| crystal | space group | method | E_f [eV per atom] |
|---|---|---|---|
| Co4IrGa5 | P4/mmm | r2SCAN | -0.2 |
| Nb4W2Ga3C3 | C2/c | r2SCAN | -0.4 |
| tetragonal La5Cu2Sn | I4/mcm, #140 | r2SCAN | -0.3 |
| orthorhombic Li7Yb2CuN4 | Imm2, #44 | r2SCAN | -0.6 |
| Sr2PdHfO6 | P21/c | r2SCAN | -2.6 |
| C8H24Br2N4 | P21/c | r2SCAN+rVV10 | -0.3 |
| hexagonal Nb2CSe | P63/mmc, #194 | r2SCAN | -0.8 |
| Ba5Cd2Sb5F | Cmcm | r2SCAN+rVV10 | -1.5 |
| trigonal Cs2NiIrO6 | P-3m1, #164 | r2SCAN+U | -1.2 |
| monoclinic CsBaP3 | C2/m, #12 | r2SCAN+rVV10 | -0.8 |
| triclinic TlAlSi3O8 | P-1, #2 | r2SCAN | -2.9 |
| monoclinic Cs2TlYBr6 | P21/c, #14 | r2SCAN+rVV10 | -1.9 |
| monoclinic La3Cu2Au4 | C2/m, #12 | r2SCAN | -0.7 |
| C20H16FeN6O10 | P-1 | r2SCAN+rVV10 | -0.4 |
| Nb4W3Mn | P4/mmm | r2SCAN | 0.0 |
| trigonal Sc2PtAuGe2 | P3m1, #156 | r2SCAN | -1.0 |